DFT results

Formula, Space group, Case, Theory, Result
C16 Al₂Cu, -, "Pt atom occupying a Cu lattice site (PtCu), x_Pt = 25%", r2SCAN, D(E) averaged from about 0.4 eV below to about 0.4 eV above EF 0.307 states/eV per atom
Ti₂CTe₂, I4/mmm, -, rVV10, D(E) averaged from about 0.4 eV below to about 0.4 eV above EF 0.772 states/eV per atom
Mo₅B₂Si, Fmmm, -, PBE, D(E) averaged from about 0.4 eV below to about 0.4 eV above EF 0.609 states/eV per atom
Mg₂Zn₄S₃Te₃, P3m1, "neutral Mg-site vacancy (VMg) (site 2 of 2), 36-atom host supercell", PBEsol, average outward breathing displacement of the defect's nearest neighbours -0.029 Å; maximum host-atom displacement 0.273 Å